DFT results

formula  symmetry  system  theory  remark  result
B4NbTi2  Immm, #71  neutral V_Nb, 35-atom simulation cell  DFT-r2SCAN  -  mean outward shift of the defect site's first shell of neighbours -0.022 Å; largest shift of a host atom 0.048 Å
Al3PtRu4Ti2  Cm, #8  Ga_Al (next to 3 Al, 8 Ru and 3 Ti), 1 in every 9 substituted  DFT-PBEsol  doubtful: it relaxed to a cell whose proportions differ from the given one's by over 8%  substitution energy 0.6 eV